Calculated properties

At the DFT (r2SCAN) level, WC in P-6m2, #187 (WC-type structure, in tension along [0001], other stresses relaxed) shows an effective elastic modulus of the slowest sound wave at tensile strain ε = 10% of 195.5 GPa and an effective elastic modulus of the slowest sound wave at tensile strain ε = 12.5% of 162.4 GPa.

According to DFT (r2SCAN), NiAl in Pm-3m (under a constant hydrostatic pressure of 4 GPa, in shear on (110) along [001], other stresses relaxed, stress and strain counted from the hydrostatic state) (remark: past the first instability in r2SCAN) has an effective elastic constant of the slowest sound wave at shear strain γ = 21% of -5.5 GPa.

At the DFT (r2SCAN) level, GaSb in F-43m, #216 (in uniaxial strain normal to (111), lateral lattice held) shows an effective elastic modulus of the slowest sound wave at tensile strain ε = 15% of 4.1 GPa.

According to DFT (PBEsol), Ni in Fm-3m (in shear on (111) along [-1-12], other stresses relaxed) has an effective elastic constant of the slowest sound wave at shear strain γ = 14% of 9.0 GPa.

According to DFT (PBEsol), CoFe in Pm-3m (in tension along [110], other stresses relaxed) (remark: past the first instability in PBEsol) has an effective elastic modulus of the slowest sound wave at tensile strain ε = 15% of -8.2 GPa and an effective elastic modulus of the slowest sound wave at tensile strain ε = 22.5% of -37.5 GPa.

According to DFT (r2SCAN), MgF2 in P4_2/mnm, #136 (rutile-type structure, in tension along [110], other stresses relaxed) has an effective elastic modulus of the slowest sound wave at tensile strain ε = 7.5% of 22.0 GPa.

According to DFT (r2SCAN), MoSi2 in P6222 (C40 structure, in shear on (0001) along [-12-10], other stresses relaxed) (remark: treated as a metal, though r2SCAN gives it a small gap) has an effective elastic constant of the slowest sound wave at shear strain γ = 19.8% of 58.0 GPa.

According to DFT (r2SCAN), AlP in F-43m (in tension along [110], other stresses relaxed) has an effective elastic modulus of the slowest sound wave at tensile strain ε = 22.5% of 7.4 GPa.

At the DFT (r2SCAN) level, CoAl in Pm-3m (in tension along [221], other stresses relaxed) (remark: run without spin, though a magnetic state lies lower at the highest stress) shows an effective elastic modulus of the slowest sound wave at tensile strain ε = 12.5% of 17.9 GPa and an effective elastic modulus of the slowest sound wave at tensile strain ε = 15% of 7.6 GPa.

At the DFT (r2SCAN) level, Ru in Fm-3m, #225 (in tension along [211], other stresses relaxed) (remark: past the first instability in r2SCAN) shows an effective elastic modulus of the slowest sound wave at tensile strain ε = 7.5% of 101.4 GPa, an effective elastic modulus of the slowest sound wave at tensile strain ε = 10% of 89.9 GPa and an effective elastic modulus of the slowest sound wave at tensile strain ε = 17.5% of 22.1 GPa.

At the DFT (r2SCAN) level, SiC in F-43m, #216 (in biaxial tension in (100), equal strains in the plane, free along its normal) shows a stiffness of the softest long-wavelength acoustic mode at 24% biaxial strain of 20.1 GPa.

According to DFT (r2SCAN), BAs in F-43m, #216 (in shear on (110) along [1-10], other stresses relaxed) has an effective elastic constant of the slowest sound wave at shear strain γ = 35% of 11.1 GPa.

According to DFT (r2SCAN), Os in P6_3/mmc, #194 (in shear on (0001) along [2-1-10], other stresses relaxed) (remark: past the first instability in r2SCAN) has an effective elastic constant of the slowest sound wave at shear strain γ = 10.5% of 133.0 GPa and an effective elastic constant of the slowest sound wave at shear strain γ = 14% of 36.1 GPa.